Simulation summary

Crystal  Symmetry  System  Method  Remark  Result
hydroxylated monoclinic HfO2(001), with 7.6 bridging OH per nm², then modified (OH replaced by F: 0.9 per nm²)  -  recoil ejection of F from the surface, 1.06 nm² slab at 0 K, F launched at 9.518 eV along the outward normal from 0.60 Å below the top atom, 2 bonds to substrate Hf, single run  r2SCAN molecular dynamics  the fragment may still share charge with the slab where its flight was stopped  E⊥(F) at t = 5.58 fs 8.56 eV; E⊥(F) at t = 11.61 fs 7.00 eV; E⊥(F) at t = 17.13 fs 5.88 eV; E⊥(F) at t = 24.39 fs 4.87 eV; E⊥(F) at t = 32.31 fs 4.16 eV; E⊥(F) at t = 39.35 fs 3.72 eV
vapor-phase conversion of HfI4 to Hf((CH3)3CNH)I3 by protonolysis with (CH3)3CNH2 (byproduct HI)  -  -  ωB97X-D3(BJ)  -  entropy change from separated reactants to the transition state on the singlet potential energy surface at 298 K and 1 bar -167.5 J/(mol K); ZPE contribution to ΔH‡ relative to the separated reactants on the singlet surface -13.2 kJ mol⁻¹
amorphous Ga-Zn-O with Ga:Zn = 2:1  -  O atom (neighbours Ga at 1.87 Å (which has 4 O), Ga at 1.90 Å (4 O), Ga at 1.91 Å (4 O); 2.51 Å from the defect) at an O vacancy (charge 0; the missing O was bonded to 2 Ga and 1 Zn; nearest metals Ga at 1.6 Å, Zn at 1.8 Å, Ga at 2.3 Å, Ga at 2.5 Å and Zn at 3.4 Å), broadening = 1 eV, energy calibrated to expt. ZnO peak  r2SCAN with half a core hole  such values missed their lab check; a learned potential made the glass  onset energy of the oxygen K-edge NEXAFS spectrum at the 0.25 Mb level 533.13 eV; O K-edge XAS centroid (528–548 eV) 539.03 eV; energy position of peak 1 of 3 in the O K-edge X-ray absorption near-edge structure 535.1 eV; photon energy of O K-edge absorption peak 2 of 3 537.0 eV; E_peak (O K-edge absorption, peak 3 of 3) 539.1 eV
a-Si3N4 (NH2 areal density = 4.3 nm⁻², NH areal density = 4.3 nm⁻²)  -  etch step (*N)2(*NH)SiF + HF(g) + H2O(g) → (*N)(*NH)SiF2 + *NH + H2O(g) (HF breaking the Si-N back bond (to *N), with H2O as the proton's relay), Si site, starting coordination 1 F (1.61 Å) + 3 N (1.70, 1.78, 1.82 Å), rupture of the 1.78 Å bond, lateral cell area 1.16 nm²  r2SCAN+rVV10  this method missed its lab check on barriers; a lower path may exist; its edge-sharing tetrahedra may be unusually reactive; one patch of a glass that a learned potential made; one site of one small amorphous model; the surface is metastable, as it has a lower form  activation energy from the adsorbed state 1.72 eV
amorphous In-Ga-Zn oxide (In:Ga:Zn = 5:1:3)  -  O atom (bonded to 1 In, 1 Ga and 1 Zn; to 2 In, 1 Ga and 1 Zn without the defect; 2.79 Å from the defect) at interstitial H (charge +1; as a hydroxyl; nearest metals Ga at 2.3 Å, In at 2.5 Å, Ga at 2.8 Å, In at 2.9 Å and Zn at 3.0 Å)  LAK on r2SCAN geometries  such values missed their lab check; a learned potential made the glass; includes a lasting rearrangement of the glass  ¹⁷O quadrupolar coupling constant C_Q 4.28 MHz
4H-SiC  -  F-for-C substitution paired with an Al-for-Si substitution, energetically preferred configuration in each charge state  DD-r2SCAN  not checked against measurements  Ω_rel at q = 0 7.0 Å3; rate of change of formation energy with (001) in-plane biaxial tensile strain at charge 0 -78 meV/%; rate of change of the formation energy with uniaxial-stress tensile strain along [100], q = 0, lowest value over orientations -79 meV/%; strain derivative of the defect formation energy for uniaxial stress along [100] (tensile strain positive), charge state 0, maximum over defect orientations 65 meV/%
ZrHfO4  #7  Ta-for-Hf substitution paired with an Al-for-Hf substitution, polar orthorhombic phase, Hf and Zr in alternate (001) planes, charge +1, spin 1/2, about C1 symmetry, nucleus: O with 1 Al at 1.96 Å, 1 Hf at 2.05 Å and 1 Zr at 2.19 Å, 2.41 Å from the atom with the most spin  r2SCAN on HSE06 geometries  in a test radical the isotropic part was over 25% off the all-electron value  ¹⁷O Fermi contact term -38.1 MHz; anisotropic part b of the ¹⁷O hyperfine interaction (A∥ = a_iso + 2b) -29.4 MHz
A-type La2O3  -  O self-interstitial paired with a Ge-for-La substitution, charge 0, spin 1/2, about C1 symmetry, nucleus: La with 7 O at 2.37 to 2.67 Å, 2.63 Å from the atom with the most spin  DD-PBE0 on HSE06 geometries  this charge is never the stable one  site spin magnetisation (Voronoi-cell integration) -0.002 electrons